First-principles data

formula & space group & functional & modulus of rigidity (G) [GPa] & Young modulus [GPa] \\
\hline
tetragonal CuFeLuO$_{5}$Sr & P4mm, no. 99 & r2SCAN+U & 66 & 169 \\
cubic FeRuSiV & F$\bar{4}$3m, no. 216 & r²SCAN & 88 & 234 \\